{"compound": "orthorhombic AgScSrTe₃", "space_group": "Cmcm", "method": "DFT (r2SCAN)", "enthalpy of formation [eV per atom]": -1.29}
{"compound": "orthorhombic In₂TiY₂", "space_group": "Immm", "method": "DFT (r2SCAN)", "enthalpy of formation [eV per atom]": -0.43}
{"compound": "orthorhombic Ir₅Mo", "space_group": "Cmmm", "method": "DFT (r2SCAN)", "enthalpy of formation [eV per atom]": -0.22}
{"compound": "HfZr3Nb2N6", "space_group": "P-6m2", "method": "DFT (r2SCAN)", "enthalpy of formation [eV per atom]": -1.67}
{"compound": "orthorhombic Zn₂Tm", "space_group": "Imma", "method": "SevenNet-0 (machine-learned potential)", "enthalpy of formation [eV per atom]": -0.39}
{"compound": "trigonal Hg₂SeTe", "space_group": "P3m1", "method": "DFT (r2SCAN)", "enthalpy of formation [eV per atom]": -0.21}
{"compound": "Cu2ZrBi2", "space_group": "P-3m1", "method": "PET-OMAD-S (machine-learned potential)", "enthalpy of formation [eV per atom]": -0.11}
{"compound": "tetragonal RuHfY₄", "space_group": "P4/mmm", "method": "DFT (r2SCAN)", "enthalpy of formation [eV per atom]": -0.09}
{"compound": "hexagonal AlMo₂NbC₂", "space_group": "P6₃/mmc", "method": "DFT (LDA)", "remark": "doubtful: it includes the strain energy of another functional's geometry", "enthalpy of formation [eV per atom]": -0.36}
{"compound": "Ca3Cd2P4", "space_group": "C2/m", "method": "DFT (r2SCAN)", "enthalpy of formation [eV per atom]": -0.92}
{"compound": "ZrNiSi2", "space_group": "P4/nmm", "method": "DFT-PBEsol", "enthalpy of formation [eV per atom]": -0.76}
{"compound": "hexagonal Mo₂W₃C₅", "space_group": "P6̄m2", "method": "SevenNet-0 (machine-learned potential)", "enthalpy of formation [eV per atom]": -0.09}
{"compound": "chalcopyrite CuAlSe2", "space_group": "I-42d", "method": "DFT (LDA)", "enthalpy of formation [eV per atom]": -0.62}
{"compound": "orthorhombic RbK₃F₈", "space_group": "Immm", "method": "r2SCAN+D3(BJ)-ATM", "enthalpy of formation [eV per atom]": -1.86}
{"compound": "trigonal Al₂CuPt₂", "space_group": "P3m1", "method": "DFT-PBEsol", "enthalpy of formation [eV per atom]": -0.66}
{"compound": "monoclinic Pt₂SnTiSe₈", "space_group": "P2/m", "method": "DFT (LDA)", "remark": "doubtful: it includes the strain energy of another functional's geometry", "enthalpy of formation [eV per atom]": -0.51}
{"compound": "orthorhombic InLa", "space_group": "Imma", "method": "DFT (r2SCAN)", "enthalpy of formation [eV per atom]": -0.64}
{"compound": "rhombohedral Mn₅Mg₂Se₂Te₅", "space_group": "R3m", "method": "DFT (r2SCAN)", "remark": "not the ground state", "enthalpy of formation [eV per atom]": -0.79}
{"compound": "trigonal YLi₂NaSb₂", "space_group": "P3̄m1", "method": "hybrid DFT (HSE06)", "enthalpy of formation [eV per atom]": -0.92}
{"compound": "monoclinic GaInTe₂S", "space_group": "Cm", "method": "HSE06+D3(BJ)", "enthalpy of formation [eV per atom]": -0.46}
{"compound": "FeAl", "space_group": "Cmcm", "method": "RPA@PBEsol", "remark": "doubtful: it includes the strain energy of another functional's geometry", "enthalpy of formation [eV per atom]": -0.11, "observed": "FeAl (Pm-3m): formation enthalpy = -51.04 kJ/mol (298 K)"}
{"compound": "TaAlSi", "space_group": "Fdd2", "method": "DFT-PBEsol", "enthalpy of formation [eV per atom]": -0.42}
{"compound": "trigonal AlIn₅N₃P₃", "space_group": "P3m1", "method": "LAK", "remark": "doubtful: it includes the strain energy of another functional's geometry", "enthalpy of formation [eV per atom]": -0.27}
{"compound": "LaScO3", "space_group": "P63/mmc", "method": "r2SCAN+D3(BJ)", "enthalpy of formation [eV per atom]": -3.77}
{"compound": "VCo3Se4", "space_group": "P-43m", "method": "PET-OMat-S (machine-learned potential)", "enthalpy of formation [eV per atom]": -0.33}
{"compound": "monoclinic MoSnS₄", "space_group": "Cm", "method": "SCAN+rVV10", "enthalpy of formation [eV per atom]": -0.41}
{"compound": "hexagonal Ta₃N₂S", "space_group": "P6₃/mmc", "method": "hybrid DFT (HSE06)", "remark": "doubtful: it includes the strain energy of another functional's geometry", "enthalpy of formation [eV per atom]": -0.79}
{"compound": "monoclinic Sn₂CdFeSbAs₃", "space_group": "Cm", "method": "PET-OMat-S (machine-learned potential)", "remark": "not the ground state", "enthalpy of formation [eV per atom]": 0.04}
{"compound": "rhombohedral Al₄InP₅", "space_group": "R3m", "method": "MS0", "enthalpy of formation [eV per atom]": -0.68}
{"compound": "YAu5As", "space_group": "P4/mmm", "method": "AM05", "remark": "doubtful: it includes the strain energy of another functional's geometry", "enthalpy of formation [eV per atom]": -0.26}
{"compound": "tetragonal CuFe₂V", "space_group": "I4̄m2", "method": "RPA@PBEsol", "remark": "doubtful: it includes the strain energy of another functional's geometry", "enthalpy of formation [eV per atom]": 0.02}
{"compound": "TiAs2O6Br2", "space_group": "P-3", "method": "rVV10", "enthalpy of formation [eV per atom]": -1.53}